1. single Bi atom adsorbed at an A-type, square-microfaceted step of Rh(111): transition-state theory on r2SCAN+rVV10 with PBEsol's prefactor (remark: this method missed its lab check on barriers; the slab's magnetism may be an artefact) rate per path of descending the step by a hop (25 °C) 1400 s⁻¹, rate per path of descending the step by a hop (100 °C) 88000 s⁻¹, rate per path of descending the step by a hop (250 °C) 1e+07 s⁻¹, rate per path of descending the step by a hop (400 °C) 1.4e+08 s⁻¹